Calculated properties

crystal; system; theory; remark; result
supported Pd_3 cluster on bare TiN(111), Ti-terminated; most stable configuration found, no reaction with the surface; RPBE; "the same calculation in r2SCAN+rVV10 missed its lab check; the program warned about an electronic state; the slab's magnetism may be an artefact"; "cluster binding energy per atom vs. separated adatoms on the surface (positive = bound) 0.07 eV; detachment energy of one atom to an isolated adatom 0.13 eV"
6-atom Al cluster on CH₃-covered Si(111) with full coverage of one CH₃ on each top-layer Si atom; most stable configuration found, no reaction with the surface; rev-vdW-DF2; the same calculation in r2SCAN+rVV10 missed its lab check; "cluster binding energy per atom vs. separated adatoms on the surface (positive = bound) 1.75 eV; formation energy per metal atom (reference: bulk metal) 1.36 eV; cohesive energy per atom of the adsorbed cluster, including its bonding to the surface, vs. free atoms (positive = bound) 1.99 eV; ΔE of fission into supported clusters of size 4 and 2 3.70 eV; ΔE of fission into supported clusters of size 3 and 3 3.75 eV"
Mo_6/SiO₂(101) (α-cristobalite, 4.9 NH₂ nm⁻²); most stable configuration found, no reaction with the surface; GGA-PBEsol; "the same calculation in r2SCAN+rVV10 missed its lab check; may include a change of the surface itself; rests on an intact structure that is metastable against reacting with the surface; the surface is metastable, as it has a lower form"; "cluster binding energy per atom vs. separated adatoms on the surface (positive = bound) 3.84 eV; detachment energy of one atom to an isolated adatom 5.27 eV; formation energy per metal atom (reference: bulk metal) 2.87 eV; cohesive energy per atom of the adsorbed cluster, including its bonding to the surface, vs. free atoms (positive = bound) 4.25 eV; ΔE of fission into supported clusters of size 4 and 2 4.47 eV; ΔE of fission into supported clusters of size 3 and 3 6.14 eV"